DFT results

- regular Si-Si bond with added H near the SiO₂/Si(001) interface (model 2), 1.9 Å deep in Si, measured from interface 1: DFT (r2SCAN) (remark: one site in one model; the passivant doesn't stay bonded at the defect; the defect moves or rebonds away from this site; includes a wider rearrangement of the stack; the same calculation in HSE06 missed its lab check) ε(+1/0) − E_VBM, Si 0.41 eV, ε(0/-1) − E_VBM, Si 0.65 eV